Calculations on a defect pair of C at a substitutional site and Co in an interstitial position (C(Si)–Co(i)) in Si (M_tot = 2 μ_B at q = +1, M_tot = 1 μ_B at q = 0) with DFT (r2SCAN) (remark: the pair isn't bound at some charges; one charge would lose its carrier to a band; such energies were too low in their lab check) yield a vertical emission energy for recombination of a conduction band electron with the defect in charge state +1 of 0.53 eV and a vertical absorption energy for exciting a valence band electron to the defect at charge +1 of 0.24 eV.
Calculations on a Sb atom (in C10H28GeO2SbSi2; bonded to 2 Si and Ge) of the adsorbed product of the step O-Ge(OEt)3* + Sb(SiMe3)3 → O-Ge(OEt)2(Sb(SiMe3)2)* + SiMe3(OEt) (earlier: Ge(OEt)4 binds at O-H and loses OEt as EtOH) on α-cristobalite SiO2(101) with 4.9 single silanols per nm² (coverage 0.61 per nm²) with r²SCAN ΔSCF on r²SCAN+rVV10 geometries (remark: its lab check passed, but had no case like this; its calibration, in a metal, may not carry over; the product may have lower forms; less sure, as electrons probably drifted into a level that the hole pulls down) yield a Sb 3d5/2 core-level binding energy (CLBE, from the surface's pre-adsorption vacuum level, aligned to one measured peak) of 534.00 eV.